RbSr3Cu4Cl12 [R32]; r2SCAN+U+rVV10; magnetisation: 0.019 T; spin polarisation at Fermi level: -100 %
Au2BaMg2Sn2 [R-3m]; r²SCAN; elastic constant (C11): 122 GPa; elastic constant (C12): 36.4 GPa; elastic constant (C13): 26.0 GPa; elastic constant (C33): 79.5 GPa; elastic constant (C44): 20.2 GPa; elastic constant (C14): 18.4 GPa